Simulation summary

(010)-oriented β-Ga₂O₃ with a hydroxylated surface (terminal OH: 5.8 × 10¹⁴ cm⁻², bridging OH: 5.8 × 10¹⁴ cm⁻²), surface Ga atom (bonded to 5 O, and to O of the adsorbate; 1.8 Å below the adsorbate-free surface's top heavy atom) beside intact adsorbed HCOOH, adsorption density 0.73 nm⁻² by r²SCAN ΔSCF on r²SCAN+rVV10 geometries (remark: its lab check passed, but had no case like this; partly dissociated, with a bond stretched by over 18%; at best metastable, as a reacted form is lower) → ΔEB(Ga 2p3/2) relative to the substrate line 0.20 eV, initial-state contribution to the Ga 2p3/2 core-level shift relative to the substrate peak -0.03 eV, final-state contribution to the Ga 2p3/2 core-level shift relative to the substrate peak 0.23 eV